{"formula": "transition state for diffusion of F into the Si-terminated tetragonal MoSi2(112) surface", "case": "the most weakly bound atom of an adsorbed layer of 4.8 F atoms/nm² (4 per cell), with the others left on the surface, between its most stable site up to 2.15 Å deep and that 2.15 to 4.3 Å deep", "xc": "rev-vdW-DF2", "distance d_F–F to the nearest neighbouring F of the overlayer [angstrom]": 4.51}